{"compound": "monoclinic Cl5F", "space_group": "Cm", "method": "r²SCAN+rVV10", "ΔE_hull [meV/atom]": 50, "crystal binding energy relative to isolated atoms [eV atom⁻¹]": 1.51, "mass per unit volume [g/cc]": 2.09}
{"compound": "tetragonal Au2Ba", "space_group": "I41/amd", "method": "r²SCAN", "mean imaginary part of the interband dielectric function from 800 to 2500 nm": 16}
{"compound": "Cs2NaPuCl6", "space_group": "I4/m", "method": "r²SCAN+U", "local magnetic moment on Pu [μ_B]": 4.70}
{"compound": "cubic Ca6HNSn2", "space_group": "Fm-3m", "method": "HSE", "theoretical energy gap [eV]": 0.99}
{"compound": "orthorhombic InNTi3", "space_group": "Cmmm", "method": "r²SCAN", "electric field gradient Vzz at N [×10²¹ V/m²]": 0.74, "EFG asymmetry parameter η at the N site": 0.88, "N quadrupolar coupling magnitude [MHz]": 0.366, "maximum nitrogen nuclear quadrupole resonance (NQR) frequency [MHz]": 0.355}
{"compound": "rhombohedral NaO12P3Sn2", "space_group": "R-3", "method": "r²SCAN", "cell volume per atom [Å3/atom]": 13.2}
{"compound": "FeNi5Zn2", "space_group": "I4/mmm", "method": "r²SCAN", "electric field gradient Vzz at Fe [×10²¹ V/m²]": -1.18, "EFG asymmetry parameter η at the Fe site": 0.00, "electric field gradient Vzz at Zn [×10²¹ V/m²]": -1.79, "EFG asymmetry parameter η at the Zn site": 0.00, "Zn quadrupolar coupling magnitude [MHz]": 5.29, "maximum zinc nuclear quadrupole resonance (NQR) frequency [MHz]": 1.59}
{"compound": "Sc2Ru2Ga", "space_group": "Immm", "system": "99Ru Mössbauer spectrum", "method": "r²SCAN", "Ru isomer shift relative to Ru metal [mm/s]": 0.10, "quadrupolar coupling constant at the Ru nucleus [mm/s]": -0.71, "electric field gradient Vzz at Ru [×10²¹ V/m²]": -9.12, "EFG asymmetry parameter η at the Ru site": 0.31}
{"compound": "monoclinic Br2La4OsPt", "space_group": "P2/m", "method": "r²SCAN+rVV10", "La 5d electron count per atom (filled states)": 2.0, "centroid of the occupied La 5d PDOS (EF = 0) [eV]": -2.42, "La 4f electron count per atom (filled states)": 0.2, "centroid of the occupied La 4f PDOS (EF = 0) [eV]": -2.31, "Os 5d electron count per atom (filled states)": 7.1, "centroid of the occupied Os 5d PDOS (EF = 0) [eV]": -2.05}
{"compound": "Ru2Rh9Pt", "space_group": "P4/mmm", "method": "r²SCAN", "elastic stiffness C11 [GPa]": 462, "elastic stiffness C12 [GPa]": 209, "elastic stiffness C13 [GPa]": 203, "elastic stiffness C33 [GPa]": 456, "elastic stiffness C44 [GPa]": 196, "elastic stiffness C66 [GPa]": 209}
{"compound": "BaCrO4", "space_group": "P21/c", "method": "r²SCAN", "average net Bader charge per Ba atom [e]": 1.70, "average net Bader charge per Cr atom [e]": 2.18, "average net Bader charge per O atom [e]": -0.97}
{"compound": "cubic CuInMgNi", "space_group": "F-43m", "method": "r²SCAN", "distance between the nearest magnesium and copper atoms [Å]": 2.69, "distance between the nearest magnesium and nickel atoms [Å]": 2.69, "distance between the nearest nickel and indium atoms [Å]": 2.69}
{"compound": "monoclinic BiI5Sr4", "space_group": "C2/m", "method": "r²SCAN+rVV10", "electron effective mass along the b axis [mₑ]": 0.27, "effective mass of electrons along the crystallographic c axis [mₑ]": 0.36, "electron effective mass perpendicular to the bc plane [mₑ]": 3.6}
{"compound": "monoclinic LaPtSn3", "space_group": "P21/m", "system": "Mössbauer signal from 119Sn nuclei", "method": "r²SCAN", "site-averaged isomer shift δIS (CaSnO3 or SnO2 reference) [mm/s]": 2.12}
{"compound": "orthorhombic CoSeY2", "space_group": "Cmcm", "method": "r²SCAN", "average net Bader charge per Y atom [e]": 1.57, "average net Bader charge per Co atom [e]": -1.50, "average net Bader charge per Se atom [e]": -1.65}
{"compound": "Ba2EuCmO6", "space_group": "Fm-3m", "method": "r²SCAN", "total moment μ_tot [μB per formula unit]": 11, "magnetization [T]": 0.76}